Calculated properties

O vacancy in amorphous In-Ga-Sn-Zn oxide (In:Ga:Sn:Zn = 2:1:1:2) by HSE06 (relaxed in HSE06) (remark: a learned potential made the glass; probably too shallow; leaves out levels buried in the valence band; some of its traps are shallow in r2SCAN, and may ionise in a larger cell) → site-to-site spread (SD) of the occupied defect Kohn-Sham eigenvalue, charge state 0 0.25 eV